Simulation summary

- K3Y2CrSe6 (space group C2/m): r²SCAN+rVV10 magnetization 0.11 T
- MnGeS4 (space group #12): r²SCAN+rVV10 shifted to the HSE06 gap long-wavelength limit of the optical refractive index n_∞ 3.32, optical permittivity ε_opt 11.0, index of refraction at 589 nm 4.21, long-wavelength birefringence 0.561, birefringence Δn at 589 nm 1.370, photon energy hν at the 1 per micron onset of direct absorption 1.61 eV
- SrZn2 (space group #141): r²SCAN bulk elastic modulus 40 GPa
- SrZnAsO (space group #164): HSE calculated VBM–CBM gap 0.73 eV
- WNiRu2 (space group P4/mmm): r²SCAN formation enthalpy -0.03 eV/atom
- quadruple perovskite AgCu3V4O12: HSE max. abs. magnetic moment per V atom (within atomic spheres) 0.76 μ_B, max. abs. magnetic moment per Cu atom (within atomic spheres) 0.70 μ_B
- C5H5CuN4 (space group Pca21): r²SCAN+rVV10 E(VB) − E(VB−1) 0.00 eV
- MoMnIrSi (space group #216): r²SCAN ⟨q_Bader⟩(Mo) 0.31 e, ⟨q_Bader⟩(Mn) 0.68 e, ⟨q_Bader⟩(Ir) -1.35 e, ⟨q_Bader⟩(Si) 0.36 e